We ran r²SCAN on an In atom (bonded to 4 O; to 5 O without the defect; 2.50 Å from the defect) at an O vacancy (charge 0; the missing O was bonded to 2 In and 1 Zn; nearest metals In at 1.8 Å, Zn at 2.1 Å, In at 2.5 Å, Ga at 3.1 Å and Ga at 3.6 Å) in low-density amorphous InGaZnO4 (5.24 g/cm³) (remark: not checked against measurements; a learned potential made the glass; with the core hole its sign may differ) and found that its In 1s binding energy shift without final-state effects, relative to the In average in the defect-free film is 0.22 eV and its initial-state contribution to the In 1s binding energy shift, referenced to the same atom with no defect present is 0.25 eV.

When a Ga vacancy containing 3 extra H near the interface of an amorphous Al2O3 film on amorphous InGa3Zn2O8 (2.2 Å from interface 1 on the amorphous InGa3Zn2O8 side) is calculated with HSE (remark: one site in one model; the defect moves or rebonds away from this site; not checked against measurements), the BE (positive if bound) vs. 3 separate interstitial H 5.5 Å into a-InGa3Zn2O8, EF set at the a-InGa3Zn2O8 CBM is 1.39 eV.

We ran LAK on r2SCAN geometries on an O atom (bonded to 3 In and 1 Zn at 1.92 to 2.30 Å) in amorphous In-Ga-Zn-O (In:Ga:Zn = 4:1:1) (no defects, quench #2) (remark: such values missed their lab check; a learned potential made the glass) and found that its ¹⁷O NMR quadrupolar coupling parameter C_Q is -0.89 MHz.

When a Cl atom (in ClMoO2; bonded to Mo, and to W of the surface) of reacted MoO2Cl2 (split into ClMoO2 (on W) and Cl (on W)) on bare W(110) (coverage 0.88 per nm²) is calculated with r2SCAN+rVV10 (remark: other products may be lower), the bond distance R(Cl–Mo) is 2.42 Å, the interatomic distance of the Cl-W bond (adsorbate to substrate) is 2.57 Å and the height above the topmost non-hydrogen atom of the adsorbate-free surface is 2.7 Å.

We ran optB88-vdW//rev-vdW-DF2 on the reaction CH2NC* → CHNC* + H* on Ru(0001) (remark: the same calculation in rev-vdW-DF2 missed its lab check) and found that its activation energy from the adsorbed reactant is 0.55 eV.

When an inhibitor layer of acetylacetone (enol) (bound by Hacac + OH* → C5H7O2* + H2O) on Cu2O(100) with 5.6×10¹⁴ cm⁻² bridging OH (copper native oxide model) (1.43 nm² of surface per supercell) is calculated with r2SCAN+rVV10 (remark: this method missed its lab check on layers' densities and losses), the mean reaction energy of the molecules added between 0 and 0.7 per nm² is -0.29 eV, the mean reaction energy of the molecules added between 0.7 and 1.4 per nm² is -0.34 eV, the mean reaction energy of the molecules added between 1.4 and 2.1 per nm² is -0.37 eV, the mean reaction energy of the molecules added between 2.1 and 2.8 per nm² is -0.40 eV and the mean reaction energy of the molecules added between 2.8 and 3.5 per nm² is 1.04 eV.

When the O-vacancy pair (O(i)–V(Si)) in 4H-silicon carbide (4H polytype, charge -1, spin 1/2, on the hexagonal site of Si, about Cs symmetry, nucleus: Si with 4 C at 1.87 to 1.90 Å, 4.56 Å from the atom with the most spin, mean of 2 alike) is calculated with DD-PBE0 on HSE06 geometries, the Voronoi spin population of the atom is 0.008 electrons.

We ran ωB97M-V/SMD//B3LYP-D4 on the third transition state in the aqueous cleavage of the Si-N bond of Si(NH2)2-NH in the ring Si(NH2)2NH(SiH2NH) (a cluster model of silicon nitride) by H3PO4 (3 further explicit waters, etchant at 1 mol/L, associative path; at this point: Si-N breaks) and found that its bond order (Wiberg) of the Si–N linkage to the departing fragment is 0.17, its IAO partial charge of the central Si is 1.78 e and its net atomic charge of the leaving N from IAO population analysis is -1.01 e.

When F on Se's site in 2H-WSe2 in P63/mmc is calculated with DD-RSH-CAM (remark: this method missed its lab check on levels), the ZPL of the conduction-band-to-defect transition (initial charge state +1) is 0.79 eV.

We ran rev-vdW-DF2 on gaseous Ga(hmds)2(C7H13N)H (C7H13N has SMILES C1CN2CCC1CC2) (from the crystal with space group P-1, 2 formula units per primitive cell) and found that its total dipole moment is 5.78 D and its average length of the Ga–N bonds is 1.999 Å.

When one impact of a neutral 15 eV Ar atom on bare Cu(111) (incident along the normal, aimed at a point 0.1 Å from the middle of the widest gap between the top atoms, on a line that passes 1.36 Å from Cu at the top and 1.47 Å from Cu at the top, slab at 0 K, depths below the host's highest atom, negative above it) is calculated with r2SCAN molecular dynamics (remark: one trajectory, not a mean), the projectile nearest-neighbour distance after 65.5 fs is 2.35 Å, the projectile nearest-neighbour distance after 88.9 fs is 2.90 Å, the projectile nearest-neighbour distance after 110.4 fs is 3.29 Å, the projectile nearest-neighbour distance after 130.5 fs is 3.74 Å and the projectile nearest-neighbour distance after 150.5 fs is 4.24 Å.

When the gas-phase dissociation W(CO)4(NH3) → W(CO)3(NH3) + CO is calculated with r2SCAN-D4//ωB97X-D3(BJ) (remark: not checked against measurements), the bond dissociation energy (BDE) at 0 K is 2.05 eV.

We ran RPBE//rev-vdW-DF2 on SiCH3 adsorbed on Si-terminated ZrSi2(021) (axes c < a < b) (remark: the same calculation in rev-vdW-DF2 missed its lab check) and found that its formation energy referenced to gas-phase CH4, SiH4 and H2 is -0.17 eV.

We ran HSE on polar orthorhombic (space group No. 29) ZrO2 co-substituted with Y (6.25% of cation sites) and Gd (6.25% of cation sites) plus compensating O-site vacancies (3.12% of O sites) (cell and ions relaxed to zero stress, single Zr28Y2Gd2O62 SQS cell, single-domain state, 1 along the long axis, 3 along P measured from the fluorite phase) (remark: not checked against measurements; a more distorted form of the stress-free polar phase is lower) and found that its piezoelectric tensor component e33 is -0.72 C m⁻², its piezoelectric tensor component e31 is -0.67 C m⁻², its piezoelectric tensor component e32 is -1.06 C m⁻², its piezoelectric tensor component e15 is -0.05 C m⁻² and its piezoelectric tensor component e24 is 0.71 C m⁻².

We ran rev-vdW-DF2 on an ordered monolayer of the alkyne C8H6 (R-C≡CH → RCC* + ½ H2, R = phenyl) on clean Mo(110) (4.09 molecules/nm², 2 per cell) (remark: this kind of calculation missed its lab check) and found that its monolayer thickness d between the uppermost atoms of the uncoated substrate and of the molecules, neglecting H is 5.7 Å.

We ran HSE06 at r2SCAN's lattice on the Hf-F pair (Hf(Si)–F(O)) in α-quartz silica (charge +1, C1 symmetry, local vibrational mode: the only one found about its light atoms, mainly a stretch of Si-F, in a phonon gap) (remark: its lab check passed, but had no case like this; further local modes may be missing) and found that its ω_harm is 946 cm⁻¹.

We ran HSE on interstitial O in a non-crystalline In-Ga-Zn mixed oxide (In:Ga:Zn = 1:1:2 by moles of metal) (at a site where it rests at charge 0 as a peroxide ion, with O bonded to In at 2.17 Å, Zn at 2.25 Å, In at 2.31 Å, and O bonded to Zn at 1.95 Å, In at 2.12 Å) (remark: a learned potential made the glass; not checked against measurements, and a related check on crystals missed; one site in one model) and found that its ε(0/2−) − Ev is 1.27 eV.

When the step SiH4* + Br* → SiH3* + HBr* on the Si-terminated (111) facet of the C54 phase of TiSi2 is calculated with harmonic transition-state theory on RPBE//rev-vdW-DF2 (remark: a pose with a barely broken bond is lower), the log10 of the forward rate constant in site⁻¹ s⁻¹ at 200 °C and unit coverages is -0.9, the log10 of the forward rate constant in site⁻¹ s⁻¹ at 300 °C and unit coverages is 1.0 and the log10 of the forward rate constant in site⁻¹ s⁻¹ at 400 °C and unit coverages is 2.4.

When the aqueous conversion of [Bi(NO3)(H2O)7]²⁺ (square antiprismatic, singlet, ligand bound by 1 O) to [Bi(NO3)(H2O)5]²⁺ (pentagonal bipyramidal, singlet, ligand bound by 2 O) (balanced by liquid water; ligand, in any protonation state: nitrate) is calculated with LC-ωPBE-D3(BJ)/SMD//B3LYP-D4 with no outer waters (remark: not checked against measurements), the standard-state Gibbs free energy change (25 °C) is 0.6 kJ mol⁻¹.

We ran r²SCAN on the O-H pair (O(i)–H(i)) in corundum (alumina) (charge -1, C1 symmetry, local vibrational mode: the highest of 5, mainly a stretch of O-H) (remark: rough, as the stretch pulls hard on its neighbours) and found that its ω_harm is 3038 cm⁻¹, its harmonic vibrational frequency (80-site supercell, single k-point) is 2961 cm⁻¹, its harmonic wavenumber with deuterium substituted for the hydrogen atom of the defect is 2213 cm⁻¹ and its harmonic LVM frequency with one ¹⁶O located 0.99 Å from the defect H replaced by ¹⁸O is 3029 cm⁻¹.

We ran r2SCAN+rVV10 on tetragonal (P42/nmc) ZrO2 with Si on 6.25% of the cation sites and Ti on 6.25% of the cation sites (stress-free, one quasi-random Zr28Si2Ti2O64 cell) (remark: the tetragonal cell is distorted, and is tetragonal only on average) and found that its mean Bader charge on Si atoms is 3.31 e, its mean Bader charge on Zr atoms is 2.70 e, its mean Bader charge on Ti atoms is 2.37 e and its mean Bader charge on O atoms is -1.36 e.

We ran optB88-vdW//rev-vdW-DF2 on the elementary step CHCHCCH* → CHCCH* + CH* over the Si termination of hexagonal MoSi2(10-11) (remark: not checked against measurements) and found that its ΔE_rxn (species adsorbed separately) is 0.12 eV.

When Dy-doped tetragonal (P42/nmc) ZrO2 with Dy on 6.25% of cation sites and compensating vacancies on 1.56% of O sites (fully relaxed Zr30Dy2O63 supercell, one special quasi-random structure) is calculated with r2SCAN+rVV10, the mean Bader charge on Dy atoms is 2.22 e, the mean Bader charge on Zr atoms is 2.70 e and the mean Bader charge on O atoms is -1.35 e.

We ran r2SCAN+rVV10 on ZrCl4 adsorbed on clean TiN (100) facet (1.16 nm² of surface per supercell) and found that its Δμz of the cell on adsorption, with z along the outward normal and positive meaning positive end outward is -0.64 e Å, its adsorption-induced work function change is 0.95 eV, its zero-point energy (ZPE) contribution to the adsorption energy is 0.05 eV and its harmonic entropy change of adsorption, ΔS_ads(250 °C, 1 bar) is -202 J/(mol K).

We ran RPBE//PBE0-D3(BJ) on the gas-phase reaction Al2(C2H5)6 → 2 Al(C2H5)3 (remark: not checked against measurements) and found that its dissociation enthalpy (T = 298 K) is 5.3 kJ mol⁻¹.

We ran r²SCAN on Ge (Fd-3m) with N on 3.12% of the Ge sites (1.4×10²¹ cm⁻³) (periodic array of neutral dopants, at the undoped r2SCAN lattice, no spin-orbit coupling, conduction band edge taken at L) (remark: not checked against measurements; the conduction band edge is ill-defined) and found that its doping-induced shift of the lowest level of the split conduction band edge is -0.973 eV, its spectral weight of the lowest level of the split conduction band edge is 17 %, its shift of the second-lowest split CBM level upon doping is -0.096 eV and its spectral weight of the second-lowest level of the split conduction band edge is 67 %.

When an O atom (bonded to 1 In and 2 Ga; 3.32 Å from the defect) at an O vacancy (charge 0; the missing O was bonded to 3 In and 1 Ga; nearest metals In at 1.3 Å, Ga at 2.0 Å, In at 2.4 Å, In at 2.5 Å and Zn at 3.1 Å) in amorphous In-Ga-Zn-O (In:Ga:Zn = 1:2:1) is calculated with LAK on r2SCAN geometries (remark: such values missed their lab check; a learned potential made the glass), the ¹⁷O NMR quadrupolar coupling parameter C_Q is 5.07 MHz.

We ran r2SCAN+rVV10 on an isolated TiO2(101) slab of 4 cation layers cleaved from bulk anatase (I41/amd) (equilibrium in-plane lattice, per-area values based on the as-cut area, adsorbate-free) (remark: the same calculation in HSE06 missed its lab check; the k-mesh can miss a band edge) and found that its IP (bulk VBM, average of both sides) is 7.69 eV.

We ran HSE06 on r2SCAN+rVV10 geometries on GaN (wurtzite), Mg content 16.7% and Ti content 16.7% of cation sites (zero stress, single Ga32Mg8Ti8N48 SQS, lowest-energy unconstrained switching path found, 48 f.u. reversed) and found that its computed band gap Eg (at the transition state) is 2.6 eV.

We ran HSE06 + transition-state theory with a kT/h prefactor on a Si dangling bond (backed by two Si and one O) near the interface of SiO2 on Si(001) (model 3) (0.7 Å into the Si from interface 2, total charge 0, reaction: Si-H → H in one of that atom's back bonds) (remark: one path at one site in one model; this method missed its lab check) and found that its log10(k_forward [s⁻¹]), ZPE included, at 125 °C is -11.3 and its log10(k_forward [s⁻¹]), ZPE included, at 400 °C is -1.2.

We ran HSE06 on r2SCAN geometries on an O atom (bonded to 1 In and 2 Zn; to 2 In and 2 Zn without the defect; 3.47 Å from the defect) at interstitial H (charge +1; as a hydroxyl; nearest metals Zn at 2.3 Å, Zn at 2.4 Å, Ga at 2.5 Å, In at 2.9 Å and In at 2.9 Å) in amorphous In-Ga-Zn oxide (In:Ga:Zn = 2:1:3) (remark: such values missed their lab check; a learned potential made the glass; the sign means little, as η is near 1) and found that its ¹⁷O NMR quadrupolar coupling parameter C_Q is -2.76 MHz.

We ran transition-state theory on rev-vdW-DF2//r2SCAN+rVV10 on the etch step (*Si)2(*SiH)SiH + H2O(g) + NH3(g) → (*Si)2(*SiH)Si(OH) + H2(g) + NH3(g) (H2O replacing H, with NH3 as the proton's relay) on Si(100)-(2×1), with one H on each dimer atom (1.18 nm² cell) (remark: r2SCAN+rVV10 missed its lab check on barriers; the saddle may be that of another motion) and found that its log10(k/s⁻¹) from the adsorbed state at 25 °C is 0.0, its log10(k/s⁻¹) from the adsorbed state at 250 °C is 4.5 and its log10(k/s⁻¹) from the adsorbed state at 600 °C is 6.7.